When Hg2BiBr (space group R3m) is calculated with PBE, the electronic density of states near the Fermi level (within about 0.2 eV) is 0.186 states/eV per atom. When Li2BiNbS6 (space group R3) is calculated with PBE, the electronic density of states near the Fermi level (within about 0.2 eV) is 0.625 states/eV per atom. We ran PBEsol on tetragonal TiCo₂Pd (space group #99) and found that its electronic density of states near the Fermi level (within about 0.2 eV) is 1.101 states/eV per atom, its average band velocity magnitude at E_F is 2.135 10⁵ m/s, its spin polarisation near the Fermi level is -25.29 % and its maximum local spin moment is 1.942 μ_B. We ran PBE on cubic Os₃Si (space group #225) and found that its electronic density of states near the Fermi level (within about 0.2 eV) is 1.407 states/eV per atom and its average band velocity magnitude at E_F is 2.719 10⁵ m/s. When delta′-NbN (space group #194) is calculated with PBEsol, the electronic density of states near the Fermi level (within about 0.2 eV) is 0.199 states/eV per atom and the average band velocity magnitude at E_F is 4.789 10⁵ m/s. We ran r2SCAN on monoclinic ordered NiPtGe₀.₅Si₁.₅ (space group #6) ([010] axis strained uniaxially by -1.6%) (remark: doubtful: the k-mesh, or the interpolation on it, may be too coarse) and found that its electronic density of states near the Fermi level (within about 0.2 eV) is 0.277 states/eV per atom. We ran LDA on tetragonal NaLaVO₄ (space group #107) (shear strain of +5.4% between the [001] and [100] directions) and found that its electronic density of states near the Fermi level (within about 0.2 eV) is 0.503 states/eV per atom, its spin polarisation near the Fermi level is 83.40 % and its maximum local spin moment is 0.646 μ_B. We ran revPBE on CuGeSb2Se5 (space group P3m1) and found that its electronic density of states near the Fermi level (within about 0.2 eV) is 0.458 states/eV per atom. When hexagonal TaMoS₄ (space group #187) (+0.75% (0001) biaxial strain) is calculated with LDA, the electronic density of states near the Fermi level (within about 0.2 eV) is 0.393 states/eV per atom, the strain energy is 1.746 meV per atom and the ⟨σ_∥⟩ (tension positive) is 2.123 GPa. When rhombohedral GeGa₂S₄ (space group #166) is calculated with LDA, the electronic density of states near the Fermi level (within about 0.2 eV) is 0.159 states/eV per atom. We ran PBE on trigonal PtNi₂ (space group #164) and found that its electronic density of states near the Fermi level (within about 0.2 eV) is 1.516 states/eV per atom, its average band velocity magnitude at E_F is 2.941 10⁵ m/s, its spin polarisation near the Fermi level is -74.97 % and its maximum local spin moment is 0.777 μ_B. We ran LDA on YRh2Ge2 (space group I4/mmm) and found that its electronic density of states near the Fermi level (within about 0.2 eV) is 0.468 states/eV per atom. When MnAu (space group Pm-3m) is calculated with PBEsol (remark: not the ground state), the electronic density of states near the Fermi level (within about 0.2 eV) is 0.608 states/eV per atom, the average band velocity magnitude at E_F is 6.209 10⁵ m/s, the spin polarisation near the Fermi level is -48.34 % and the maximum local spin moment is 3.730 μ_B. When MnAu (phase not stated) is measured, the ordered moment is 4.6 μB (for Mn, neutron diffraction). When Mo2GeSi3 (space group Amm2) is calculated with r2SCAN, the electronic density of states near the Fermi level (within about 0.2 eV) is 0.073 states/eV per atom. We ran PBE on Ti2NbMoC4 (space group P2/m) (on the lattice of Ti2HfMoC4) and found that its electronic density of states near the Fermi level (within about 0.2 eV) is 0.395 states/eV per atom. We ran LDA on tetragonal YBaCuFeO₅ (space group #99) and found that its electronic density of states near the Fermi level (within about 0.2 eV) is 0.216 states/eV per atom, its spin polarisation near the Fermi level is -7.26 % and its maximum local spin moment is 3.563 μ_B.